compound	space group	functional	volume [Å3/atom]
Co3 Ni1 O16 P4	Pm	r²SCAN+U	10.9
Ca1 Ir3 P2	C2/m	r2SCAN	15.7
In1 Ti1 Zn2	P4/mmm	r2SCAN	16.5
KTl2AcBr6	P21/c	r²SCAN+rVV10	37.0
Ag4 Al4 Ba3	Cmcm	r2SCAN	26.4
Ag1 F4 Tl1	Cmmm	r2SCAN	16.7
LaPt4Al6	P-6m2	r2SCAN	17.0
Al1 Cu1 Rh1 Zr1	F-43m	r2SCAN	15.4